reaction Rh(EtCp)(chd)* + O* → Rh(cyclo[CH2CHCHCHCHCH])(EtCp)* + OH* on Rh(211), chd: 1,3-cyclohexadiene / harmonic transition-state theory on RPBE//rev-vdW-DF2 (remark: the barrier may be too low, as DFT didn't follow the whole path; a much lower path may exist) / log10 of the forward rate constant in s⁻¹ (200 °C, per site at unit coverages): -2.2 / log10 of the forward rate constant in s⁻¹ (300 °C, per site at unit coverages): 0.5 / log10 of the forward rate constant in s⁻¹ (400 °C, per site at unit coverages): 2.3
reaction Mo(CH2CHCH2)Cp(CO)2* → Mo(CH2CHCH2)Cp(CO)* + CO* on Mo(110) / harmonic transition-state theory on rev-vdW-DF2 (remark: this method missed its lab check on barriers; it probably has a faster way to split) / log10 of the forward rate constant in s⁻¹ (200 °C): 8.9 / log10 of the forward rate constant in s⁻¹ (300 °C): 9.7 / log10 of the forward rate constant in s⁻¹ (400 °C): 10.2 / log10 of the backward rate constant in s⁻¹ (300 °C, per site at unit coverages): 8.2 / log10 of the reaction probability per collision from the gas (300 °C): 0.0
the reaction CNH2* → NH2* + C* on Ru(10-11) / harmonic transition-state theory on rev-vdW-DF2 (remark: this method missed its lab check on barriers) / log10 of the forward rate constant in s⁻¹ (200 °C): 2.0 / log10 of the forward rate constant in s⁻¹ (300 °C): 4.0 / log10 of the forward rate constant in s⁻¹ (400 °C): 5.5 / log10 of the backward rate constant in s⁻¹ (300 °C, per site at unit coverages): -2.6
reaction of Ir(CH₂CHCH₂)* with O* forming Ir* and CH₂CH(CH₂)O* on Ir(111) / harmonic transition-state theory on r²SCAN+rVV10//rev-vdW-DF2 (remark: the same calculation in rev-vdW-DF2 missed its lab check on barriers; the saddle is only one stage's, and another may be higher; DFT didn't follow the whole path) / log10 of the forward rate constant in s⁻¹ (200 °C, per site at unit coverages): -6.2 / log10 of the forward rate constant in s⁻¹ (300 °C, per site at unit coverages): -3.0 / log10 of the forward rate constant in s⁻¹ (400 °C, per site at unit coverages): -0.8 / log10 of the backward rate constant in s⁻¹ (300 °C, per site at unit coverages): 7.6
PtF₄* -> PtF₃* + F* on PtSi(011) with Si termination, in the b < a < c setting / harmonic transition-state theory on RPBE//rev-vdW-DF2 (remark: further bonds break past the saddle) / log10 of the forward rate constant in s⁻¹ (200 °C): 11.3 / log10 of the forward rate constant in s⁻¹ (300 °C): 11.5 / log10 of the forward rate constant in s⁻¹ (400 °C): 11.7 / log10 of the backward rate constant in s⁻¹ (300 °C, per site at unit coverages): -4.5